First-principles data

- CaFe4Sb12 in Im-3, on the lattice of SrFe4Sb12: RPBE (remark: doubtful) density of states within about 0.4 eV of the Fermi energy 0.516 states/eV per atom, spin polarisation of the electronic states near the Fermi level -68.72 %
- HfZr2WF12 in R-3m, +0.75% uniaxial strain along [1-100]: LDA density of states within about 0.4 eV of the Fermi energy 0.511 states/eV per atom, strain energy per atom 0.143 meV/atom, stress along the uniaxial loading direction (positive for tension) 0.376 GPa
- ordered Zr0.5Ti0.5N in Cmmm, under biaxial strain of +1% in the (010) plane: LDA density of states within about 0.4 eV of the Fermi energy 0.399 states/eV per atom
- NbTiN2 in P2/m, under biaxial strain of +1.6% in the (001) plane: PBEsol density of states within about 0.4 eV of the Fermi energy 0.430 states/eV per atom
- NiCo3RuSi10 in Imm2, under biaxial strain of +1% in the (001) plane: PBEsol density of states within about 0.4 eV of the Fermi energy 0.370 states/eV per atom, strain energy per atom 2.184 meV/atom, avg. in-plane stress (+ = tension) 2.601 GPa
- VMoS4 in P-3m1, ε = +1% along [1-100], all other strain components zero: PBE+D3(BJ) density of states within about 0.4 eV of the Fermi energy 0.270 states/eV per atom, spin polarisation of the electronic states near the Fermi level -19.59 %, largest local magnetic moment (spin contribution) 0.735 μ_B, strain energy per atom 0.937 meV/atom, stress along the uniaxial loading direction (positive for tension) 2.022 GPa
- W3NbS3Se5 in Cm, ε_[001] = -1.5%, uniaxial: GFN1-xTB (tight binding) density of states within about 0.4 eV of the Fermi energy 0.305 states/eV per atom, strain energy per atom 1.977 meV/atom, stress along the uniaxial loading direction (positive for tension) -2.424 GPa
- SrMgB8 in Pmn21: RPBE density of states within about 0.4 eV of the Fermi energy 0.027 states/eV per atom
- Ge-II: PBEsol density of states within about 0.4 eV of the Fermi energy 0.387 states/eV per atom
- Pt4TiTe6Se4 in P3m1, under biaxial strain of +2.4% in the (0001) plane: rev-vdW-DF2 (remark: doubtful) density of states within about 0.4 eV of the Fermi energy 0.400 states/eV per atom
- Zr4Fe6AlSb in P-3m1, spins alternating (0001) planes: WC density of states within about 0.4 eV of the Fermi energy 0.790 states/eV per atom, largest local magnetic moment (spin contribution) 1.580 μ_B
- RuVN2 in P-6, cell parameters taken from TaRuN2: PBEsol density of states within about 0.4 eV of the Fermi energy 0.884 states/eV per atom
- Sb in P4/mmm: r2SCAN+rVV10 density of states within about 0.4 eV of the Fermi energy 0.481 states/eV per atom
- Ti3V2Ge3 in P63/mcm: LDA (VWN) density of states within about 0.4 eV of the Fermi energy 0.762 states/eV per atom
- Ga4Ni9Mn3 in P4/mmm, ε_biax = +1.6% in the (001) plane, all other strains zero: PBE density of states within about 0.4 eV of the Fermi energy 0.620 states/eV per atom, spin polarisation of the electronic states near the Fermi level -19.35 %, largest local magnetic moment (spin contribution) 3.452 μ_B, strain energy per atom 5.905 meV/atom, avg. in-plane stress (+ = tension) 4.862 GPa
- NiIrTi2Si2 in Pmn2_1, under biaxial strain of -3% in the (100) plane: r²SCAN density of states within about 0.4 eV of the Fermi energy 0.608 states/eV per atom, strain energy per atom 28.06 meV/atom, avg. in-plane stress (+ = tension) -11.09 GPa
- Pt7IrGe2Si6 in Pm, cell parameters taken from IrNi7Ge2Si6: PBEsol density of states within about 0.4 eV of the Fermi energy 0.203 states/eV per atom
- Li3Cu2SbO6 in C2/m: AM05 (remark: doubtful) density of states within about 0.4 eV of the Fermi energy 0.474 states/eV per atom
- Co in Fm-3m, NM calculation: WC density of states within about 0.4 eV of the Fermi energy 2.107 states/eV per atom
- Nb4NaO5F in P4/mmm, under biaxial strain of -1% in the (001) plane: optB88-vdW density of states within about 0.4 eV of the Fermi energy 0.239 states/eV per atom, strain energy per atom 4.199 meV/atom, avg. in-plane stress (+ = tension) -5.215 GPa
- Nb2HfPb3O9 in Cmmm: PBEsol density of states within about 0.4 eV of the Fermi energy 0.317 states/eV per atom
- V2Se5 in Pbam, at 10 GPa: PBE density of states within about 0.4 eV of the Fermi energy 0.586 states/eV per atom, spin polarisation of the electronic states near the Fermi level 23.15 %, largest local magnetic moment (spin contribution) 1.134 μ_B
- HfZr2TiSi8 in Cm: PBEsol density of states within about 0.4 eV of the Fermi energy 0.258 states/eV per atom
- ZrGeTiSiSe8 in I-4m2, at 10 GPa: PBEsol (remark: doubtful) density of states within about 0.4 eV of the Fermi energy 0.477 states/eV per atom